Pb5CdSeTe5 [P3m1], -1.6% biaxial strain in the (0001) plane / hybrid DFT (HSE06) / computed smallest valence-to-conduction band gap at the same k-point: 1.144 eV / hole effective mass (harmonic mean over directions): 0.184 m0 / energy relative to the unstrained structure: 3.648 meV per atom / mean in-plane stress σ∥ (positive = tensile): -1.087 GPa